At the RPBE on rescaled PBEsol geometries level, atomic chlorine adsorbed on the (110) surface of cubic wolfram (Im-3m) ((5 4 -1) vicinal without reconstruction, 11.6 Å wide terraces separated by steps running along [1-11], Cl–Cl spacing 8.2 Å parallel to the steps) (remark: the same calculation in r2SCAN+rVV10 missed its lab check) shows a terrace-to-step segregation energy (lowest-energy site on each, positive for enrichment at steps) of 0.71 eV, a step energy change Δβ per unit length (Cl moved from terrace to step) of -86 meV/Å, a dilute-limit Boltzmann estimate of log10(best step site occupancy/best terrace site occupancy) at 25 °C of 12.1, a dilute-limit Boltzmann estimate of log10(best step site occupancy/best terrace site occupancy) at 200 °C of 7.6 and a dilute-limit Boltzmann estimate of log10(best step site occupancy/best terrace site occupancy) at 400 °C of 5.3. According to r2SCAN+rVV10 on rescaled PBEsol geometries, the solute Pt on the (110) surface of Mo (Im-3m) (unreconstructed, with the step along [1-11], on the vicinal (5 4 -1) surface with terraces 11.5 Å wide, one Pt per 8.1 Å of step) (remark: this method missed its lab check) has a terrace-to-step segregation energy (lowest-energy site on each, positive for enrichment at steps) of 0.25 eV, a step energy change Δβ per unit length (Pt moved from terrace to step) of -31 meV/Å, a dilute-limit Boltzmann estimate of log10(best step site occupancy/best terrace site occupancy) at 25 °C of 4.2, a dilute-limit Boltzmann estimate of log10(best step site occupancy/best terrace site occupancy) at 200 °C of 2.7 and a dilute-limit Boltzmann estimate of log10(best step site occupancy/best terrace site occupancy) at 400 °C of 1.9.